Calculated properties

Within r2SCAN+rVV10, Ba3AuN [#11] is found to have an atomic volume of 36.3 Å³/atom. NaLiNb2Te4 [#164] was studied in DFT-r2SCAN, where its formation energy relative to the convex hull equals 24 meV/atom, its cohesive energy E_c equals 3.84 eV atom⁻¹, its calculated density equals 6.22 g/cm3 and its spin-orbit-corrected formation energy per atom equals -0.761 eV atom⁻¹. Na2TeO3 [#14] was studied in DFT-r2SCAN, where its formation energy relative to the convex hull equals 0.0 meV/atom, its cohesive energy E_c equals 3.78 eV atom⁻¹, its calculated density equals 4.26 g/cm3 and its spin-orbit-corrected formation energy per atom equals -1.618 eV atom⁻¹. Experiment gives it a formation enthalpy of -1003 kJ/mol. Y6Ge2TeS3 [C2/m] was studied in DFT-r2SCAN, where its Fermi-level density of states equals 0.28 per eV per atom. Ti2TaO6 [C2/m] was studied in r2SCAN+U, where its shear modulus μ equals 137 GPa, its elastic modulus (E) equals 347 GPa, its transverse contraction ratio equals 0.27, its calculated density equals 6.42 g/cm3, its bulk modulus equals 245 GPa and its universal elastic anisotropy index equals 0.36. BaMgIn [Pnma] was studied in DFT-r2SCAN, where its shear modulus μ equals 13.7 GPa, its elastic modulus (E) equals 35.1 GPa, its transverse contraction ratio equals 0.28, its calculated density equals 4.57 g/cm3, its bulk modulus equals 26.1 GPa and its universal elastic anisotropy index equals 0.88. NbNi6Zn [#123] was studied in DFT-r2SCAN, where its lightness in the CIE L*a*b* color space equals 85, its a* equals 3, its color parameter b* equals 3 and its C*_ab equals 4. Li2FeF4 [#14] was studied in DFT-HSE06, where its largest absolute integrated magnetization in any Fe atomic sphere equals 3.46 μ_B. Sr2CoFeO6 [#139] was studied in r2SCAN+U, where its Co 3d electron count per atom (filled states) equals 6.8, its occupied Co 3d band center relative to the Fermi level equals -5.01 eV, its Fe 3d electron count per atom (filled states) equals 5.6, its occupied Fe 3d band center relative to the Fermi level equals -5.76 eV, its O 2p electron count per atom (filled states) equals 5.1 and its occupied O 2p band center relative to the Fermi level equals -2.53 eV. NbVB4 [#191] was studied in DFT-r2SCAN, where its Re(ε) at 633 nm equals -12 and its ε″(633 nm) equals 14. HgMn(SCN)4 [#82] was studied in DFT-r2SCAN, where its electron band mass equals 3.00 m0. Within DFT-r2SCAN, Ta2Co3Ni2 [#12] is found to have an average volume of tantalum atoms by Bader partitioning of 13.1 Å^3, an average volume of cobalt atoms by Bader partitioning of 12.0 Å^3 and an average volume of nickel atoms by Bader partitioning of 12.5 Å^3. SrRhP [P213] was studied in DFT-r2SCAN, where its Rh 4d electron count per atom (filled states) equals 8.6, its occupied Rh 4d band center relative to the Fermi level equals -2.66 eV, its P 3p electron count per atom (filled states) equals 3.9 and its occupied P 3p band center relative to the Fermi level equals -3.73 eV. Within r2SCAN+rVV10 shifted to the HSE06 gap, RbHg2AlSe4 [#23] is found to have a n(0) of 2.41, a high-frequency dielectric constant of 5.81, a n at 589 nm of 2.61, an optical anisotropy Δn in the long-wavelength limit of 0.451, a Δn(589 nm) of 0.550 and a threshold energy for direct absorption of 1 per micrometer of 2.64 eV. BiICl2 [#12] was studied in r2SCAN+rVV10, where its effective hole mass for density of states calculations equals 1.8 m0, its valence-band effective DOS at 300 K equals 6.3e+19 per cm³ and its energy separation ΔE to the next valence band equals 0.02 eV. CaMg2Au2Ga2 [#166] was studied in DFT-r2SCAN, where its Re(ε) at 633 nm equals -7.8 and its ε″(633 nm) equals 6.7. TaRuRhCu [#216] was studied in DFT-r2SCAN, where its Fermi-level density of states equals 1.00 per eV per atom. Within r2SCAN+rVV10, La5PdTe4 [#139] is found to have an Im ε_inter at ħω = 0.5 eV of 60, an Im ε_inter at ħω = 0.75 eV of 21, an Im ε_inter at ħω = 1 eV of 11, an Im ε_inter at ħω = 1.25 eV of 7.8, an Im ε_inter at ħω = 1.5 eV of 5.1 and an Im ε_inter at ħω = 2 eV of 4.5. Within DFT-r2SCAN, ScZr2Ru [#71] is found to have a ρλ figure of merit along the worst transport axis of 16.8 ×10⁻¹⁶ Ω m². Y2Ni3AlSi4 [#115] was studied in DFT-r2SCAN, where its ρλ figure of merit along the worst transport axis equals 37.3 ×10⁻¹⁶ Ω m². Y2TaIr4Ge3 [#115] was studied in DFT-r2SCAN, where its C_abs/V of a small sphere in water (400–700 nm) equals 11 μm²/μm³ and its C_abs/V of a small sphere in water (700–1350 nm) equals 6.0 μm²/μm³. Within r2SCAN+rVV10, C16H6F4N4 [P21/c] is found to have an electron effective mass along c of 3.9 m0 and an electron effective mass m_e* along the b direction of 7.5 m0. Within DFT-r2SCAN, ordered Sn0.5Ge0.5As [#46] is found to have a density of states at the Fermi level with spin-orbit coupling of 0.30 per eV per atom. Rh2CrSb [#139] was studied in DFT-r2SCAN, where its Im ε_inter at ħω = 0.5 eV equals 30, its Im ε_inter at ħω = 0.75 eV equals 38, its Im ε_inter at ħω = 1 eV equals 41, its Im ε_inter at ħω = 1.25 eV equals 38, its Im ε_inter at ħω = 1.5 eV equals 33 and its Im ε_inter at ħω = 2 eV equals 31.